* Ag5Al3 [Cm], neutral V_Ag (site 1 of 4), 32-atom supercell, Ag-rich conditions: SG4 (remark: doubtful: it includes the strain energy of another functional's geometry) formation energy 0.9 eV